| Crystal | Symmetry | Functional | Result |
|---|---|---|---|
| RbNa2ScF6 | P21 | r2SCAN | net spin moment 0.00 Bohr magnetons per atom |
| Mn6Fe3InGa2 | Imm2 | r2SCAN | density 7.40 g/cm3; E_coh 3.50 eV/atom; D(EF) 0.627 per eV per atom |
| 1T-TiSeS | P3m1 | r²SCAN+rVV10 | net spin moment 0.00 Bohr magnetons per atom |
| bismuth indate | Pna21 | r2SCAN | density 8.73 g/cm3; formation energy with respect to competing phases 29 meV/atom; E_coh 4.18 eV/atom |
| Pt3PbBiS2 | R-3m | r2SCAN | cell volume per atom 22.3 Å^3/atom |
| beta-strontium cyanamide | - | r²SCAN+rVV10 | theoretical Eg (direct) 4.42 eV |
| zinc tin phosphide | P-4m2 | r²SCAN+rVV10 | net spin moment 0.00 Bohr magnetons per atom |
| CaAs2O6 | P-31m | PBEsol | enthalpy of formation -1.87 eV/atom |